Computed values

an NbOI2-type monolayer of NbOCl2, at +4% strain along the metal-oxygen chain axis with the other axis held, uniform polarization reversal at fixed lattice, at the transition state
functional: r2SCAN+rVV10
remark: not checked against measurements
length of the shortest Nb–O bond at the 6-coordinated Nb site: 1.77 Å
longest Nb–O contact around Nb in 6-fold coordination: 2.25 Å
length of the shortest Nb–Cl bond at the 6-coordinated Nb site: 2.44 Å
longest Nb–Cl contact around Nb in 6-fold coordination: 2.52 Å